Calculated properties

DFT (LDA) gives PtNiGeSi in Pmm2 (at 2.5 GPa) a density of states within about 0.2 eV of the Fermi level of 0.233 states/eV per atom and a mean Fermi velocity of 6.466 10⁵ m/s.
PBEsol+DMFT gives Al3Ni2Co in P-3m1 a largest lasting moment of a d shell in the paramagnet of 0.312 μB, a largest instantaneous moment of a d shell of 1.333 μB and a mass enhancement of the quasiparticles of 1.403.